{"formula": "PtIn5", "sg": "P21/m", "case": "(100) surface, 8.3 Å film", "xc": "HSE06 hybrid DFT", "remark": "doubtful: it includes the strain energy of another functional's geometry", "surface formation energy [J m⁻²]": 0.58}